compound & symmetry & method & remark & result \\
\hline
interface between CuAu(101) and zircon-structured HfSiO$_{4}$(101) & - & r2SCAN+rVV10 & - & interfacial distance 2.30 Å \\
P63/mmc Re(10-11) on Pm-3m LaAlO3(110) & - & r2SCAN+rVV10 & this method failed a lab check: work of separation & ideal work of separation 1.87 J/m^2 \\
InGa$_{3}$N$_{4}$(010) [wurtzite (11-20)] with an YMg(110) overlayer & - & r2SCAN+rVV10 & this method failed a lab check: work of separation & ideal work of separation 2.52 J/m^2 \\
NaYS$_{2}$(10$\bar{1}$4) grown on cubic La$_{2}$O$_{3}$(110) & - & r2SCAN+rVV10 with HSE06 band edges & - & barrier height for holes going from NaYS$_{2}$ to La$_{2}$O$_{3}$ 1.36 eV; barrier height for electrons going from La$_{2}$O$_{3}$ to NaYS$_{2}$ -0.373 eV \\
Zn$_{3}$Al$_{2}$Te$_{6}$ & R3 & an optimally tuned hybrid (PBE-based, with a spin-orbit correction) & - & offset of the lowest direct gap above the band gap, calculated with the optimally tuned hybrid 0.00 eV \\
Ca$_{2}$Ta$_{2}$O$_{7}$(110) grown on SiC(110) (F$\bar{4}$3m) & - & r2SCAN+rVV10 with HSE06 band edges & - & barrier height for holes going from Ca$_{2}$Ta$_{2}$O$_{7}$ to SiC -1.07 eV; barrier height for electrons going from SiC to Ca$_{2}$Ta$_{2}$O$_{7}$ 0.418 eV \\
Ta$_{3}$AlC$_{2}$ & P6$_{3}$/mmc & r2SCAN+rVV10 & - & r2SCAN+rVV10 work of adhesion W$_{ad}$ with Ru(0001) 6.04 J/m^2; W$_{ad}$/W$_{coh}$ with Ru(0001) (r²SCAN+rVV10) 0.937 \\
ferroelectric orthorhombic ZrO$_{2}$(110) with a Ni(100) overlayer, coincidence cell 2 & - & r2SCAN+rVV10 & this method failed a lab check: work of separation & ideal work of separation 2.09 J/m^2 \\
Ga$_{2}$AsSb(001) with a NiSi$_{2}$ overlayer & - & r2SCAN with HSE06 band edges & this method failed a lab check: a barrier's change between two contacts on one III–V crystal; this method failed a lab check: a barrier's change between two nitrides or other such compounds on Si or Ge & Schottky barrier height for electrons 0.156 eV; Schottky barrier height for holes 0.256 eV \\
InGaP$_{2}$(100) [zincblende (110)] with a Ga$_{2}$AsP(100) [zincblende (110)] overlayer & - & r2SCAN+rVV10 & - & ideal work of separation 1.94 J/m^2; shortest interatomic distance across the interface 2.36 Å; interface dipole -0.115 eV \\
Sr$_{3}$As$_{4}$(010) with an AlGaN$_{2}$(110) [wurtzite (10-10)] overlayer & - & r2SCAN+rVV10 & - & ideal work of separation 1.23 J/m^2; shortest interatomic distance across the interface 2.52 Å; interface dipole 1.36 eV \\
Ga0.8125Al0.1875N/In0.1875Al0.625Ga0.1875N heterojunction, (0001) orientation, at the in-plane lattice constant of Ga0.8125Al0.1875N & - & HSE06 + SOC & this method failed a lab check: barrier for holes & barrier height for holes going from Ga0.8125Al0.1875N to In0.1875Al0.625Ga0.1875N 0.127 eV \\
Zr$_{3}$SiC & Cmcm & r2SCAN & - & G 98 GPa; modulus of elasticity 243 GPa \\
P-3m1 PdTe2(0001) on Fd-3m C(110), fit 2 & - & r2SCAN+rVV10 with HSE06 band edges & this method failed a lab check: a barrier's change between two metals on one substrate & Schottky barrier height for electrons 3.71 eV; Schottky barrier height for holes 1.60 eV \\
BaZnOS(010) grown on PrOCl(001) & - & r2SCAN+rVV10 with HSE06 band edges & 4f levels left out & barrier height for holes going from BaZnOS to PrOCl 1.79 eV; barrier height for electrons going from PrOCl to BaZnOS -0.726 eV \\
SrCO$_{3}$(100) with a MgCu$_{2}$(111) overlayer & - & r2SCAN+rVV10 & - & shortest interatomic distance across the interface 2.07 Å; interface dipole 0.837 eV \\
P63/mmc Na3P(0001) on Fm-3m CaSe(100) & - & r2SCAN+rVV10 & - & ideal work of separation 0.492 J/m^2; shortest interatomic distance across the interface 2.75 Å; interface dipole -0.978 eV \\
AlP(110) grown on Ba$_{2}$NF(10$\bar{1}$4) & - & r2SCAN+rVV10 with HSE06 band edges & - & barrier height for holes going from AlP to Ba$_{2}$NF -1.03 eV; barrier height for electrons going from Ba$_{2}$NF to AlP -0.607 eV \\
AlB2-type YSi$_{2}$(10$\bar{1}$0)/ThOS(001) interface & - & r2SCAN+rVV10 with HSE06 band edges & this method failed a lab check: a barrier's change between two metals on one substrate & Schottky barrier height for electrons -0.0300 eV; Schottky barrier height for holes 1.88 eV \\
AlSb(110) grown on BiOF(001) & - & r2SCAN+rVV10 with HSE06 band edges & - & barrier height for holes going from AlSb to BiOF 3.68 eV; barrier height for electrons going from BiOF to AlSb 1.03 eV \\
Mo$_{2}$GaC(0001) with a LaH$_{2}$(111) overlayer & - & r2SCAN+rVV10 & - & ideal work of separation 2.70 J/m^2; shortest interatomic distance across the interface 1.84 Å; ΔΦ (LaH$_{2}$ relative to Mo$_{2}$GaC) -2.20 eV \\
bilayer with MoSSe on top of PtSe$_{2}$ & - & HSE06 with r2SCAN's spin-orbit shift & - & calculated E$_{g}$(PtSe$_{2}$) 1.74 eV; calculated E$_{g}$(MoSSe) 1.94 eV \\
bilayer with ZrNBr on top of GeH & - & r2SCAN+rVV10 with HSE06 band edges & - & barrier height for electrons going from GeH to ZrNBr -1.26 eV \\
InBi(102) with a Pt$_{3}$Si(11$\bar{1}$) overlayer & - & r2SCAN+rVV10 & - & ideal work of separation 1.77 J/m^2; shortest interatomic distance across the interface 2.61 Å; ΔΦ (Pt$_{3}$Si relative to InBi) 1.16 eV \\